nitrogen vacancy with an added fluorine atom near the interface of Si3N4 deposited on the polar faces of GaN, 1.5 Å inside the a-Si3N4 layer, measured from interface 1 with the Ga-face (0001) of GaN / r2SCAN (remark: one site in one model; the glass itself may hold the carrier; the defect moves or rebonds away from this site; the same calculation in HSE06 missed its lab check) / trap energy ET − EV for the +2/0 transition, with respect to the GaN valence band: 0.96 eV
V_O–H complex near the Al2O3/GaN(0001) interface, 1.1 Å inside the a-Al2O3 layer, measured from interface 1 with the Ga-face (0001) of GaN / TASK (remark: one site in one model; one charge is only metastable; includes a wider rearrangement of the stack; the same calculation in HSE06 missed its lab check) / trap energy ET − EV for the +1/0 transition, with respect to the GaN valence band: 3.34 eV
N vacancy close to the GaN(0001)/Al2SiO5 interface, 6.1 Å into GaN from interface 2, N-polarity (000-1) face of GaN touching Al2SiO5, 4 bonds to Ga / HSE06 (remark: one site in one model; not converged with the cell's size; an unsure charge correction; this method missed its lab check) / trap energy ET − EV for the +3/+1 transition, with respect to the GaN valence band: 0.90 eV / trap depth below the GaN conduction band edge, +3/+1 transition: 2.31 eV / thermodynamic transition level ε(+3/+1) relative to the valence band maximum of amorphous Al2SiO5: 1.85 eV / (+3/+1) charge transition level below the CBM of amorphous Al2SiO5: 3.86 eV
a Ga vacancy near the interface of pseudomorphic Al0.5Ga0.5N on GaN(0001), 3.6 Å into the GaN from interface 1, the Ga face, (0001), of GaN against Al0.5Ga0.5N, at a site bonded to 4 N / HSE06 (remark: one site in one model; this method missed its lab check) / trap energy ET − EV for the 0/-1 transition, with respect to the GaN valence band: 1.38 eV / trap depth below the GaN conduction band edge, 0/-1 transition: 1.83 eV / trap energy ET − EV for the 0/-1 transition, with respect to the Al0.5Ga0.5N valence band: 1.81 eV / trap depth below the Al0.5Ga0.5N conduction band edge, 0/-1 transition: 2.34 eV / trap energy ET − EV for the -1/-2 transition, with respect to the GaN valence band: 1.81 eV / trap depth below the GaN conduction band edge, -1/-2 transition: 1.40 eV
Ga vacancy-H complex in the near-interface region of SiO2 on polar faces of GaN, interface 1 (SiO2 on Ga-polar GaN(0001)), 3.3 Å into the GaN / TASK (remark: one site in one model; one charge is only metastable; the defect moves or rebonds away from this site; a broken-symmetry spin state; the same calculation in HSE06 missed its lab check) / trap energy ET − EV for the +2/+1 transition, with respect to the GaN valence band: -0.81 eV
gallium vacancy in the vicinity of the interface between a pseudomorphic Al0.25Ga0.75N layer and GaN(0001), 1.6 Å into Al0.25Ga0.75N from interface 1, Ga-face (0001) GaN against Al0.25Ga0.75N, site bonded to 4 N / TASK (remark: one site in one model; a metastable level in HSE06; a broken-symmetry spin state; the same calculation in HSE06 missed its lab check) / trap energy ET − EV for the +1/0 transition, with respect to the GaN valence band: 0.01 eV